[DFT (PBEsol)] ZrTiZn4 (F-43m), Ni incorporated on the Zn sublattice, on 1 of 16 sublattice sites: density of states within about 0.4 eV of the Fermi energy = 0.729 states/eV per atom, near-E_F spin polarization = -3.86 %, largest local spin magnetic moment μ_spin = 1.213 μ_B
[LDA+U] chalcopyrite zinc tin phosphide (I-42d), Mg incorporated on the Sn sublattice, on 1 of 10 sublattice sites (remark: doubtful): net spin magnetic moment per cell = 0.015 μ_B
[r2SCAN meta-GGA] Ba2AuSe(1 0 0) surface (Pmmn), 9.1 Å thin film: E_vac − E_F = 2.34 eV
[rev-vdW-DF2] kermesite (antimony oxysulfide), sheet, 1 ML: calculated lowest direct bandgap = 1.755 eV
[r2SCAN meta-GGA] antiperovskite rubidium auride oxide, Cd incorporated on the Au sublattice, on 1 of 7 sublattice sites: lattice parameter a = 5.525 Å, avg. dopant–NN distance (12 neighbors) = 4.067 Å, relative change in volume per atom = 0.901 %
[DFT (PBEsol)] CaAuZn3 (Cmcm), (110) surface, 15.3 Å film: density of states within about 0.2 eV of the Fermi energy = 0.473 states/eV per atom
[OFR2] Cs2GeBr6 (Fm-3m) (remark: doubtful: it includes the strain energy of another functional's geometry): E_form = -1.37 eV per atom
[HSE06 hybrid DFT] Ca2ZnO3(1 0 0) surface (Immm), 9.7 Å thin film: ionisation energy = 4.72 eV
[r2SCAN meta-GGA] Sc2InN(0 0 1) surface (Cmcm), 6.7 Å thin film: mean NN distance = 2.384 Å, height difference between the highest and lowest nuclei in the film = 5.103 Å, minimum nearest-neighbour distance = 2.168 Å
[r2SCAN+SOC] Mo4C3 (R3m), neutral Mo vacancy (site 3 of 4), 28-atom cell, Mo-rich (remark: doubtful: it includes the strain energy of another functional's geometry): E_form = 2.40 eV
[HISS+SOC] In4GaP4As (I-4m2): calculated lowest direct bandgap = 1.597 eV, orientationally averaged effective hole mass (harmonic average) = 0.210 m0
[BEEF-vdW] Ti6Ni7Al16 (Fm-3m), Cd substituting for Al (12-fold site), 1 in 16: density of states within about 0.4 eV of the Fermi energy = 0.466 states/eV per atom
[HISS] Ni5GeS2 (I4/mmm), sheet, 2 layers: density of states within about 0.2 eV of the Fermi energy = 0.353 states/eV per atom
[r2SCAN meta-GGA] Cs2Rb2Na4Se3S (I4mm): E_form = -1.30 eV per atom
[r2SCAN+SOC] ScGe (scandium monogermanide) (Pnma), (0 0 1) face, 10.8 Å thin film: density of states within about 0.2 eV of the Fermi energy = 0.672 states/eV per atom
[HSE06 hybrid DFT] In4P2AsSb(11-20) surface (P3m1), 8.6 Å thin film: calculated lowest direct bandgap = 1.690 eV
[HSE06 hybrid DFT] KNaRu2O6 (C2/c) (remark: not the ground state): calculated max. energy gap near E_F = 2.303 eV, calculated HOMO-LUMO gap = 2.303 eV, largest local spin magnetic moment μ_spin = 0.487 μ_B
[HISS] Rh2NiGe(1 1 0) surface (Fm-3m), 4.2 Å thin film (remark: doubtful: it includes the strain energy of another functional's geometry): E_surf = 1.30 J m⁻²
[PET-OMAD-S (machine-learned potential)] Y3PBi2 (P-3m1), (10-10) surface, 3.6 Å film: E_surf = 1.20 J m⁻²
[r2SCAN+SOC] VMoRu(1 1 0) surface (P4/nmm), 8.5 Å thin film (remark: doubtful: it includes the strain energy of another functional's geometry): E_surf = 2.72 J m⁻²
[r2SCAN+D3(BJ)] Sr3Ca3Ga4P8 (C2): average electron effective mass = 0.43 m0
[DFT (PBEsol)] Y8CP3Se3 (R-3m), neutral He interstitial, 30-atom simulation cell: density of states within about 0.4 eV of the Fermi energy = 0.451 states/eV per atom
[r2SCAN meta-GGA] Cu14ZnSn (Amm2), neutral Cu monovacancy (site 5 of 7), 48-atom simulation cell: density of states within about 0.4 eV of the Fermi energy = 0.297 states/eV per atom
[HSEsol+SOC] InAlPSb(11-20) surface (R3m), 4.2 Å thin film: calculated lowest direct bandgap = 2.201 eV